ordered Ta0.8Nb0.2C (I4/m), (001) slab, 6.7 Å thick film; r2SCAN meta-GGA; WF: 3.48 eV
LaTiNi2Ge2 (P-3m1); DFT (PBEsol); DOS within ~0.2 eV of E_F: 0.642 states/eV per atom; Hill-averaged shear modulus G_H: 65.05 GPa; Young's modulus E in the Hill approximation: 166.5 GPa; C11: 246.3 GPa; C12: 97.22 GPa; C13: 72.66 GPa
InPu (P4/mmm); DFT-LDA; total magnetic moment per atom: 2.77 μB/atom
Cu6LuO8 (Fm-3m); r2SCAN-L; DOS within ~0.4 eV of E_F: 0.448 states/eV per atom
BiSnCuTe3 (P21/m), (100) slab, 9.0 Å thick film; HSE06 hybrid DFT (remark: doubtful: it includes the strain energy of another functional's geometry); surface energy γ: 0.22 J m-2
Zn2Ca2SrBaN4 (Amm2); HSE06 hybrid DFT; average volume per atom: 18.7 A^3/atom
Cu4AuAg3Pt6 (P1); HSE06 hybrid DFT (remark: doubtful: it includes the strain energy of another functional's geometry); ΔH_f: -0.06 eV atom⁻¹
Al8Cr (I4/mmm), (001) slab, 5.9 Å thick film; HSE06 hybrid DFT (remark: doubtful: it includes the strain energy of another functional's geometry); surface energy γ: 1.15 J m-2
Fe5MnGe3 (P-31m), titanium atom occupying a manganese lattice site (8-fold site), substituted fraction x = 1/4; r2SCAN meta-GGA (remark: doubtful); substitution energy E_sub: -0.88 eV
Al4InZn3Sr2 (P-4m2), neutral aluminum vacancy (site 2 of 3), 30-atom supercell; HSE06 hybrid DFT; DOS within ~0.4 eV of E_F: 0.316 states/eV per atom
Nb2Rh3Ni3 (Pmmm); AM05; DOS within ~0.4 eV of E_F: 0.643 states/eV per atom
LaRhSi (P213), (001) surface, 12.7 Å film; r2SCAN meta-GGA; average distance from each atom to its closest neighbor: 2.528 Å; film thickness (nucleus to nucleus): 11.70 Å; minimum interatomic distance: 2.289 Å
Cu3NiCo3 (Fmm2); N12; calculated E_gap: 0.00 eV
Al2In3PAs4 (Imm2), (100) slab, 8.3 Å thick film; N12-SX; calculated E_gap: 1.74 eV
ZnCu2Sc3 (P-3m1), neutral zinc-on-copper antisite defect (site 1 of 3), 36-atom supercell; DFT (PBEsol); DOS within ~0.4 eV of E_F: 0.895 states/eV per atom
alpha-V2Cu3O8 (P-1), gold atom occupying a copper lattice site (4-fold site), substituted fraction x = 1/6; r2SCAN meta-GGA; substitution energy E_sub: 1.81 eV